First-principles data

[DD-PBE0 on HSE06 geometries] bixbyite In2O3 (Ia-3), N on O's site next to a vacancy of In, charge +1, spin 1/2, on the In site with 6 O at a mean 2.19 Å, about C1 symmetry, nucleus: In with 6 O at 2.12 to 2.30 Å, 3.04 Å from the atom with the most spin (remark: this charge is never the stable one): NQCC of ¹¹⁵In = 189 MHz, local spin population from Voronoi analysis = 0.008 electrons